tetragonal lanthanum rhodium platinum phosphide La2RhPt3P4 [P-4m2]
functional: DFT (r2SCAN)
volume: 17.8 Å³/atom

Y4Ni2Ge4Bi [C2/m]
functional: DFT (r2SCAN)
volume: 20.4 Å³/atom

tetragonal intermetallic YPt2Zn4 [P42/mnm]
functional: DFT (r2SCAN)
volume: 16.7 Å³/atom

tetragonal intermetallic FrPbSn [P4/nmm]
functional: DFT (r2SCAN)
volume: 43.4 Å³/atom

BaAg2Bi2 [P21/m]
functional: r2SCAN+rVV10
volume: 28.7 Å³/atom

trigonal intermetallic HfNiPdAl [P-3m1]
functional: DFT (r2SCAN)
volume: 15.5 Å³/atom

monoclinic sodium actinium plutonium sulfide Na3AcPu2S6 [C2/m]
functional: DFT (r2SCAN)
volume: 25.1 Å³/atom

Li5Ni3Mn2O10 [P-1]
functional: r2SCAN+U
volume: 8.5 Å³/atom

Cu3SiO4 [I-42m]
functional: DFT (r2SCAN)
volume: 11.0 Å³/atom

trigonal rubidium lithium neptunium bromide RbLiNpBr6 [P-31c]
functional: r2SCAN+rVV10
volume: 35.9 Å³/atom

VO(SeO3)·H2O [P-1]
functional: r2SCAN+U+rVV10
volume: 10.7 Å³/atom

orthorhombic thallium manganese chloride TlMnCl4 [Cccm]
functional: r2SCAN+U+rVV10
volume: 36.3 Å³/atom